Computed values

Task: estimate the r2SCAN+rVV10 result for α-ScO(OH) (space group Pnma).
Answer: shear modulus 61 GPa and Young's modulus 155 GPa

Task: estimate the r2SCAN+rVV10 result for Mg2FeIr5B2 (space group P4/mbm).
Answer: shear modulus 126 GPa and Young's modulus 323 GPa